Computed values

| Crystal | Symmetry | Case | Functional | Remark | Result |
|---|---|---|---|---|---|
| α-quartz SiO2(0001) with a surface F density of 9.7 nm⁻² | - | etch step (*O)2SiF2 + H2O(g) → (*O)SiF2(OH) + *OH (H2O breaking the Si-O back bond), cell area 1.44 nm² | r²SCAN+rVV10 | - | Si-O distance at the transition state (a bond that the reaction forms) 1.74 Å; O-H distance at the transition state (a bond that the reaction forms) 1.29 Å; scissile O–H bond length in the transition structure 1.15 Å; scissile Si–O bond length in the transition structure 2.00 Å; lower limit of the transition-state imaginary vibrational frequency 872 cm⁻¹ |
| OH-terminated amorphous HfO2 (6.7 OH nm⁻²) | - | surface Hf atom (bonded to 6 O, and to N of the adsorbate; 3.2 Å below the adsorbate-free surface's top heavy atom) beside intact adsorbed SiMe2(NMe2)2, at a coverage of 0.84/nm² | HSE06 ΔSCF on r²SCAN+rVV10 geometries | its lab check passed, but had no case like this; one small patch, and a learned potential made the glass; its calibration, in a metal, may not carry over; less sure for a transition metal in a compound | Hf 4f7/2 core-electron binding energy (CEBE) from the adsorbate-free substrate's vacuum level on a scale anchored to one measured line 20.79 eV |
| amorphous InGaZnO_x (In/Ga/Zn molar ratio 4/2/3) | - | O atom (bonded to 2 In, 1 Ga and 1 Zn at 1.87 to 2.38 Å), quenched, defect-free, sample ID 2 | HSE06 on r²SCAN geometries | such values missed their lab check; a learned potential made the glass | electric quadrupole coupling constant C_Q of the O-17 nucleus -2.51 MHz |
| polar orthorhombic (Pca21) ZrO2 with Ti on 6.25% of the cation sites | - | (001) film with εxx = εyy = +1% in the film plane, one quasirandom Zr30Ti2O64 supercell, monodomain, index 1 for the long axis, index 3 for the polarization direction relative to fluorite | LDA | not checked against measurements | piezoelectric strain coefficient d33,f of a clamped thin film, normal to the film plane -7.39 pm/V |
| bare wurtzite ZnO(10-10) | - | ordered monolayer of the phosphonic acid C4H11O3P (R-PO(OH)2 → RPO3H* + H*, R = butyl, H* on a surface anion), 2.98 molecules per square nanometre, with 1 in the computational cell | rev-vdW-DF2 | this kind of calculation missed its lab check; such tilts were far too large | polar angle of the tail axis measured from the substrate normal 64 degrees |
| gaseous BiI3⁻ | - | doublet, anion of: bismuth triiodide | ωB97X-D3(BJ) | - | Hirshfeld charge q(Bi) 0.22 e; minimum Hirshfeld atomic charge q(I) -0.47 e; most positive Hirshfeld charge on a single I atom -0.27 e; Hirshfeld atomic spin population of bismuth 0.80; lowest Hirshfeld spin population on a single I atom 0.06; maximum Hirshfeld spin population ρs(I) 0.07 |
| Mo (110), bare | - | reaction Ru(tmm)(CO)3 → C7H5O3Ru* + H* (by C-H scission; Ru(tmm)(CO)3 = tricarbonyl(trimethylenemethane)ruthenium), surface cell area 1.12 nm² | RPBE//r²SCAN+rVV10 | not checked against measurements | ΔE_rxn (separated reactants → adsorbed products) -2.84 eV |
| Ag at the Cu/TaN coincidence phase boundary, (111) plane of Cu against the N-terminated (0001) plane of WC-type TaN | - | solute occupying an Cu site 2.9 Å from the interface plane, one per 0.66 nm², surface cells matched 4:3, rotated by 30°, TaN strained -0.6% and -0.6% | r²SCAN | not checked against measurements; an idealized interface, with no sites tried inside the TaN | segregation energy ΔE_seg from a bulk Cu substitutional site (negative if bound) 0.05 eV |
| gaseous CoF4⁺ | - | septet, cation of: cobalt tetrafluoride | ωB97M-V//ωB97X-D3(BJ) | a ground state's spin is unsure | electronic energy of the singlet relative to the septet 0.17 eV |
| reaction 3 Pt(CH2CHCH2)2(g) + SiH2Cl2(g) → Pt3Si(s) + 3 CH3CHCH2(g) + 3/2 C2H4(g) + 3 C2H2(g) + 2 HCl(g) | - | - | rev-vdW-DF2 | this method missed its lab check, putting depositions too far uphill | reaction energy (electronic) 2.14 eV; reaction free energy at 200 °C with each gas at 1 bar -2.48 eV; reaction free energy at 300 °C with each gas at 1 bar -3.37 eV; reaction free energy at 400 °C with each gas at 1 bar -4.25 eV |
| additional aluminum atom in the amorphous CaMgSi2O6 matrix | - | charge state 0, averaged over the lowest-energy site in each cell | DD-PBE0 on r²SCAN geometries | not checked against measurements; a learned potential made the glass; charge or spin leaves the guest in some cells | incorporation energy relative to an isolated Al atom -2.56 eV |
| initially adsorbate-free β-Si3N4(0001) surface in a rearranged configuration, with N atoms replaced at an areal density of 1.3 nm⁻², each by 3 Cl | - | reaction N(surface) + 3 HCl(g) → 3 Cl(surface) + NH3(g), 1.50 nm² supercell | RPA@PBEsol//r²SCAN+rVV10 | not checked against measurements; a rebuilt layer, which a real surface needn't reach; its edge-sharing tetrahedra may be unusually reactive | average reaction energy from zero to this coverage -7.07 eV |
| the reaction Ti(NH2)I3* → Ti(NH)I3* + H* on N/Ti-terminated TiN(100) | - | - | r²SCAN+rVV10//rev-vdW-DF2 | this method puts whole depositions too far uphill | reaction energy at infinite separation of the adsorbed species 0.58 eV |
| amorphous In-Ga-Zn oxide (In:Ga:Zn = 10:1:1) | - | In atom (with a share of the trapped electrons; neighbours O at 2.12, 2.19, 2.20, 2.23 and 2.29 Å; nearest metal Zn at 3.06 Å; 2.15 Å from the defect) at an O vacancy (charge 0; the missing O was bonded to 2 In and 1 Ga; nearest metals Ga at 1.8 Å, In at 2.1 Å, In at 2.6 Å, In at 3.1 Å and In at 3.2 Å) | r²SCAN ΔSCF | not checked against measurements; a learned potential made the glass; it may ionize in a larger cell | indium 3d core-level binding energy minus its mean value in the film without defects -0.39 eV |
| 2H-MoS2 (space group P63/mmc) with As replacing 1% of the S atoms (3.7×10²⁰ cm⁻³) | - | bulk layered material, ordered neutral dopants, lattice constants fixed at pristine r2SCAN+rVV10 values, SOC neglected | LAK on r²SCAN+rVV10 geometries | not checked against measurements | cell volume times rms matrix element of the dopant potential between valence states separated by 0.46 Å⁻¹ and lying 0.31 eV from the band edge 88 eV Å³ |
| gaseous Fe(acac)2 | - | name: bis(acetylacetonato)iron | ωB97M-V without VV10//ωB97X-D3(BJ) | not checked against measurements | isotropic static electronic polarizability 25.3 Å^3 |
| ionizing collision of an electron with a free SCl molecule yielding S + Cl⁺ + 2e | - | - | r²SCAN-D4//ωB97X-D3(BJ) | not checked against measurements | thermochemical threshold at 0 K 16.10 eV |
| amorphous phase of AlN | - | one Ne atom, most stable site in a single supercell, center 1.57 Å from the nearest unperturbed host atom, shortest guest–host distance d(Ne–Al) = 2.26 Å | PBE0-D3(BJ) on r²SCAN+rVV10 geometries | not checked against measurements; a learned potential made the glass; bonds of the glass change; counted from a lower form of the glass | incorporation energy relative to the isolated gas species (negative if bound) 1.33 eV |
| the aqueous cleavage of the In-As bond of InCl2(H2O)-AsH2 (a cluster model of InAs) by OH⁻ | - | 3 further explicit waters, etchant at 1 mol/L, hydrolysis | PBE0-D3(BJ)/SMD//B3LYP-D4 | this method missed its lab check; the metal has fewer neighbors than in many solids, so may react far more easily than its film; the metal may hold too few waters; ωB97M-V's barriers on metals are below measured ones | Δ‡G at 25 °C (greatest increase from the reactants or any preceding local minimum) 110.9 kJ/mol; lg(k/s⁻¹) per bond from Eyring theory at 25 °C and c(etchant) = 1 mol/L -6.6 |
| the gas-phase dissociation InEt(hmds) → In(hmds) + C2H5 | - | hmds: bis(trimethylsilyl)amido | B2GP-PLYP-D3(BJ)//ωB97X-D3(BJ) | not checked against measurements | bond dissociation energy at 0 K 0.43 eV |
| amorphous TiO2 surface with an OH density of 4.1 nm⁻² | - | reaction O-H* + Ru(cymene)(chd) → O-Ru(cymene)(chd·H)* (Ru(cymene)(chd) = (1,3-cyclohexadiene)(p-cymene)ruthenium), 1.46 nm² slab cell, gas phase at 10 Pa | transition-state theory on HSE06-D3(BJ)//r²SCAN+rVV10 | r2SCAN+rVV10 missed its lab check on sticking probabilities; a lower path may exist; one patch of a glass that a learned potential made | Arrhenius activation energy at 250 °C, relative to the adsorbed state 0.38 eV; base-10 logarithm of the unimolecular rate constant from the adsorbed state in s⁻¹ at 250 °C 8.0; log10(k_−1/s⁻¹) for the reverse step at 250 °C 6.4; log10 of the gross forward rate per site in s⁻¹ at 250 °C, not corrected for the reverse reaction 4.1 |
| LaPd2Ga | Pnma, #62 | r2SCAN-relaxed structure, c < b < a | LAK + Boltzmann transport with a constant mean free path | not checked against measurements | [ρ(B) − ρ(0)]/ρ(0) (orbital, B ⊥ J, mean of three axes, Bλ = 100 T nm) 3.1 %; [ρ(B) − ρ(0)]/ρ(0) (orbital, B ⊥ J, mean of three axes, Bλ = 1000 T nm) 75 %; three-axis-averaged longitudinal orbital magnetoresistance at Bλ = 100 T·nm 1.2 %; three-axis-averaged longitudinal orbital magnetoresistance at Bλ = 1000 T·nm 24 % |
| SiGe (F-43m) with B on 1.56% of the Si sites (3.7×10²⁰ cm⁻³) | - | ordered alloy, periodic array of neutral dopants, at the undoped r2SCAN lattice, no spin-orbit coupling | LAK on r²SCAN geometries | not checked against measurements | v_doped/v_undoped (band velocity at the Fermi surface, supercell folding corrected) 1; spectral weight retained by the unfolded band at EF 99 %; fraction of the band's weight on boron at the Fermi surface 1.1 %; fraction of the band on the replaced host atom prior to doping, at the Fermi surface 0.6 % |
| aqueous cleavage of the Si-N bond of Si(OPO(OH)2)(OH)2-NHSiH3 (a cluster model of nitride in phosphoric acid) by H3PO4 | - | 3 additional explicit water molecules, 1 M etchant, associative mechanism | ωB97M-V/C-PCM//B3LYP-D4 | this method missed its lab check; the change with temperature is unreliable; ωB97M-V's Si-N barriers are far below those from measured etch rates | lg(k/s⁻¹) per bond from Eyring theory at 80 °C and c(etchant) = 1 mol/L 5.5; lg(k/s⁻¹) per bond from Eyring theory at 160 °C and c(etchant) = 1 mol/L 6.8 |